## La5CuTi2O7S5 (0 0 1) surface (space group Pnma), terminated by S over a half-occupied layer of La, LaS and O, from the bulk band edges
DFT-HSE06 results
ionization potential: 5.40 eV

## ABW-type LiZnPO4·H2O (1 1 0) surface, terminated by H over O, a half-occupied layer of Li2H4, O, O, H and ZnPO2, from the bulk band edges
DFT-HSE06 results
ionization potential: 7.96 eV

## In2S3 (0 1 0) surface (space group Cc), terminated by InS2 over InS, from the bulk band edges
DFT-HSE06 results
ionization potential: 6.40 eV

## RbInP2O7 (space group P21/c), (001) surface, ending in half a plane of O over O, from the bulk band edges
DFT-HSE06 results
ionization potential: 8.45 eV

## ordered Sn0.75Ge0.25Te (11-20) surface (space group R3m), terminated by a half-occupied layer of Sn2Te2 over SnGeTe2, from the bulk band edges
DFT-HSE06 results
ionization potential: 4.19 eV

## Tl2CS3 (space group C2/c), (001) surface, ending in S over Tl, from the bulk band edges
DFT-HSE06 results
ionization potential: 4.94 eV

## Ba2MnTeO6 (1 1 0) surface (space group Fm-3m), terminated by 2 O over Ba2MnTeO2, from the bulk band edges
DFT-HSE06 results
ionization potential: 5.76 eV

## Mg3SbN (space group Pm-3m), (110) surface, ending in half a plane of Mg over MgSbN, from the bulk band edges
DFT-HSE06 results
ionization potential: 3.32 eV